rev-vdW-DF2 predicts that CHCHCH* → C$_{2}$H$_{2}$* + CH* on the Al/Cu-terminated η2-CuAl(001) surface, indexed with b < c < a (remark: the surface itself rearranges) has a stretched C–C distance of the dissociating bond in the transition state of 2.04 Å, a ν‡ (magnitude of the imaginary frequency, fixed slab) of 426 cm-1, a net Bader charge of the adsorbate at the transition state of -2.77 e and a ΔZPE‡ (forward) of -0.09 eV. rev-vdW-DF2 predicts that scission of surface-bound CCHCHCCHC into surface-bound CCHCHC and CHC on the Al/Ru termination of RuAl(110) has a stretched C–C distance of the dissociating bond in the transition state of 1.95 Å, a ν‡ (magnitude of the imaginary frequency, fixed slab) of 427 cm-1, a net Bader charge of the adsorbate at the transition state of -2.38 e and a ΔZPE‡ (forward) of -0.09 eV. rev-vdW-DF2 gives the reaction CCHCHCHCHCC* → CHCHCHC* + CHCC* on Al/Cu-terminated θ-CuAl2(101) (remark: the surface itself rearranges; the barrier may be far too high, as the path may not begin at the reactant's lowest pose) a stretched C–C distance of the dissociating bond in the transition state of 2.15 Å, a ν‡ (magnitude of the imaginary frequency, fixed slab) of 365 cm-1, a net Bader charge of the adsorbate at the transition state of -4.65 e and a ΔZPE‡ (forward) of -0.10 eV. rev-vdW-DF2 predicts that the reaction C2H2* → 2 CH* on Si-terminated Mo3Si(110) precovered with 11.8 N per nm² (1.35 nm² cell) (remark: the layer has a lower arrangement that the search missed; the surface itself rearranges; the layer rearranges into a lower form than its reference; may include a further rebuilding of the surface) has a stretched C–C distance of the dissociating bond in the transition state of 1.84 Å, a ν‡ (magnitude of the imaginary frequency, fixed slab) of 436 cm-1, a net Bader charge of the adsorbate at the transition state of -1.91 e and a ΔZPE‡ (forward) of -0.08 eV. rev-vdW-DF2 predicts that the elementary step CH$_{2}$CH(CH)O* + * → CH$_{2}$CHO* + CH* on Pt(111) has a stretched C–C distance of the dissociating bond in the transition state of 1.87 Å, a ν‡ (magnitude of the imaginary frequency, fixed slab) of 588 cm-1, a net Bader charge of the adsorbate at the transition state of -0.38 e and a ΔZPE‡ (forward) of -0.08 eV. rev-vdW-DF2 predicts that the elementary step CCHCO* + * → CHC* + CO* on Ir(100) has a stretched C–C distance of the dissociating bond in the transition state of 1.69 Å, a ν‡ (magnitude of the imaginary frequency, fixed slab) of 365 cm-1, a net Bader charge of the adsorbate at the transition state of -0.49 e and a ΔZPE‡ (forward) of -0.05 eV.